DFT results

rhombohedral Ca16HgSn15O48 in R3
functional: B3LYP
remark: the magnetic order is undecided
max. atomic moment: 0.38 μ_B
magnetization: 0.02 T

ThCr2Si2-type GdIr2Si2
functional: r2SCAN meta-GGA
max. atomic moment: 7.11 μ_B
magnetization: 0.00 T
absolute spin polarisation at the Fermi level: 0.00 %
FM stabilisation energy against the most favourable competing order: -28 meV per magnetic atom

monoclinic Sr13La2Cu2Pd2Ti6O35 in Cm
functional: r2SCAN meta-GGA
max. atomic moment: 0.94 μ_B
magnetization: 0.00 T
FM stabilisation energy against the most favourable competing order: -92 meV per magnetic atom

EuTa7O19 in P321
functional: r2SCAN meta-GGA
remark: the magnetic order is undecided
max. atomic moment: 6.03 μ_B
magnetization: 0.21 T
FM stabilisation energy against the most favourable competing order: 0.0 meV per magnetic atom